{"formula": "Ga5AuTi6", "sg": "Immm", "case": "(001)-oriented surface, d_slab = 5.9 Å", "xc": "r²SCAN", "work function Φ [eV]": 4.0}
{"formula": "dizirconium carbide (Zr2C)", "sg": "C2/m", "case": "Cl incorporated on the C sublattice (Cl_C), 1/12 substitution", "xc": "SevenNet-l3i5 (machine-learned potential)", "substitutional energy [eV]": 0.5}
{"formula": "Ba2TiRuO6", "sg": "P4/mmm", "case": "neutral Ti-on-Ru antisite, 40-atom cell, from the pure elements", "xc": "r²SCAN", "ΔEf [eV]": -7.0}
{"formula": "Mn2HoSi2", "sg": "I4/mmm", "xc": "r²SCAN", "enthalpy of formation [eV/atom]": -0.7}
{"formula": "Pb7S2Se2Te3", "sg": "P-1", "case": "In incorporated on the Pb sublattice (In_Pb) (next to 2 S and 4 Se), 1/14 substitution", "xc": "r²SCAN", "unit cell dimension a [Å]": 4.399, "b [Å]": 9.958, "c-axis length [Å]": 10.80, "average of the 6 shortest interatomic distances from the doping site [Å]": 2.971, "ΔV/V (per-atom volumes) [%]": -1.000}
{"formula": "TaPtZn2", "sg": "P4mm", "case": "(110) surface, 8.0 Å film", "xc": "HSE03+SOC", "remark": "doubtful: it includes the strain energy of another functional's geometry", "γ_surf [J/m^2]": 1.8}
{"formula": "TiGeSi2O8", "sg": "Pm", "case": "Al incorporated on the Ge sublattice (Al_Ge), 1/4 substitution", "xc": "r²SCAN", "unit cell dimension a [Å]": 4.336, "b [Å]": 2.784, "c-axis length [Å]": 8.761, "average of the 6 shortest interatomic distances from the doping site [Å]": 1.883, "ΔV/V (per-atom volumes) [%]": -0.197}
{"formula": "Cu2Pd6Ge", "sg": "P-62m", "case": "neutral Cu-on-Pd antisite (Cu_Pd) (13-fold site), 27-atom host supercell", "xc": "r²SCAN+D3(BJ)", "N(E) within ~0.4 eV of EF [states/eV per atom]": 0.475}
{"formula": "CdPb3S2Se2", "sg": "R-3m", "case": "(11-20)-oriented surface, d_slab = 8.3 Å", "xc": "GGA-PBEsol", "γ_surf [J/m^2]": 0.3}
{"formula": "Al7P6Sb", "sg": "R3", "case": "Ge incorporated on the P sublattice (Ge_P) (site 2 of 2), 1/24 substitution", "xc": "r²SCAN", "unit cell dimension a [Å]": 10.41, "c-axis length [Å]": 9.687, "average of the 4 shortest interatomic distances from the doping site [Å]": 2.452, "ΔV/V (per-atom volumes) [%]": 0.546}
{"formula": "L12 Ru3Nb", "case": "Re incorporated on the Nb sublattice (Re_Nb), 1/8 substitution", "xc": "HSE", "remark": "doubtful", "substitutional energy [eV]": 0.7}
{"formula": "In5GaP3As3", "sg": "Cm", "case": "neutral In vacancy (site 5 of 5), 36-atom cell", "xc": "HSE", "calculated largest gap near EF [eV]": 0.791, "calculated occupied-unoccupied gap [eV]": 0.000}
{"formula": "SnLiRbCl6", "sg": "P312", "xc": "r²SCAN+D3(BJ)", "remark": "doubtful", "harmonic average of the effective mass of holes over crystal directions [mₑ]": 6.253}
{"formula": "strontium arsenide (Sr3As2)", "sg": "Immm", "case": "(010)-oriented surface, d_slab = 8.9 Å", "xc": "TM", "electron affinity (EA) [eV]": 2.9}
{"formula": "MoSCl3", "sg": "P-1", "case": "P incorporated on the S sublattice (P_S), 1/8 substitution", "xc": "rVV10", "substitutional energy [eV]": 0.5}
{"formula": "Heusler FeCo2Ge", "sg": "Fm-3m", "case": "Mg substituting for Co, 12.5% Mg", "xc": "r²SCAN-L", "N(E) within ~0.4 eV of EF [states/eV per atom]": 0.728, "spin polarization near EF [%]": -51.86, "net spin magnetic moment per cell [Bohr magnetons]": 21.14, "maximum local spin moment [Bohr magnetons]": 2.832}
{"formula": "BiSnAu2", "sg": "Pmmn", "xc": "PET-OMAD-S (machine-learned potential)", "enthalpy of formation [eV/atom]": -0.1}
{"formula": "Nb5W4Mo", "sg": "P4/mmm", "xc": "GGA-PBEsol", "softest optical mode frequency at q = 0 (negative if unstable) [cm⁻¹]": 47.22}
{"formula": "InNiPdMg", "sg": "F-43m", "xc": "MACE-MPA-0 (machine-learned potential)", "enthalpy of formation [eV/atom]": -0.4}
{"formula": "LuLaCs2S4", "sg": "P-3m1", "case": "neutral O interstitial (O_i), vs. pure elements, 32 atoms/cell", "xc": "DFT-LDA", "remark": "doubtful: it includes the strain energy of another functional's geometry", "ΔEf [eV]": -1.6}
{"formula": "HgInAu4Ag2Mg4", "sg": "P2/m", "xc": "PET-MAD-S 1.6 (machine-learned potential)", "K0 [GPa]": 80}
{"formula": "Cd3O2Cl2", "sg": "P2_1/c", "xc": "HSE", "mean atomic volume [Å³ per atom]": 19}
{"formula": "MnLa4OSe6", "sg": "P6_3mc", "case": "Sr incorporated on the La sublattice (Sr_La) (site 1 of 2), 1/8 substitution", "xc": "PBEsol+U", "net spin magnetic moment per cell [Bohr magnetons]": 9.008, "maximum local spin moment [Bohr magnetons]": 4.515}
{"formula": "Na4MgSi2Se6", "sg": "C2", "case": "neutral Se vacancy (site 1 of 3), 26-atom cell, from the pure elements", "xc": "PET-OMat-S (machine-learned potential)", "ΔEf [eV]": 2.5}
{"formula": "LaLuO2", "sg": "R-3m", "xc": "GGA-PBEsol", "mean atomic volume [Å³ per atom]": 15}
{"formula": "Ba2ScZrO6", "sg": "Fm-3m", "case": "Hf substituting for Zr, 1 in 4", "xc": "MS0", "remark": "doubtful: it includes the strain energy of another functional's geometry", "substitutional energy [eV]": -0.3}
{"formula": "PbMgSe2", "sg": "C2/m", "case": "Br incorporated on the Se sublattice (Br_Se) (next to 3 Mg and 3 Pb), 1/16 substitution", "xc": "HSE", "calculated largest gap near EF [eV]": 1.147, "calculated occupied-unoccupied gap [eV]": 0.000}
{"formula": "NaBa3N", "sg": "P63/mmc", "xc": "r²SCAN", "N(E) within ~0.4 eV of EF [states/eV per atom]": 0.716}
{"formula": "NiO2F", "sg": "C222_1", "case": "(110)-oriented surface, d_slab = 7.9 Å", "xc": "HSE", "remark": "doubtful: the run may have ended in a false, metastable or unconverged electronic or spin state", "net magnetic moment μ [μB/atom]": 0.5}
{"formula": "tellurium disulfide (TeS2)", "sg": "C2", "xc": "r²SCAN+D3(BJ)", "mean atomic volume [Å³ per atom]": 27}
{"formula": "Pb3Mg2S3Se2", "sg": "R3m", "case": "(11-20)-oriented surface, d_slab = 8.1 Å", "xc": "GGA-PBEsol", "remark": "doubtful: the cells may differ in a second way, such as a distortion that only some of them made, so their differences needn't come from the stated change", "electron affinity (EA) [eV]": 3.4}
{"formula": "SnZn5Sc6", "sg": "Cmmm", "case": "(010)-oriented surface, d_slab = 7.1 Å", "xc": "r²SCAN+rVV10", "N(E) within ~0.2 eV of EF [states/eV per atom]": 0.908}